Simulation summary

Crystal; Theory; Remark; Ea relative to separately adsorbed reactants [eV]
reaction Zr(CH3O)(MeCp)2(CH3)* + H* → Zr(CH3O)(MeCp)2* + CH4* on Si-terminated ZrSi2(021) (axes c < a < b); rev-vdW-DF2; "this method missed its lab check; the saddle is only one stage's, and another may be higher; DFT didn't follow the whole path"; 1.63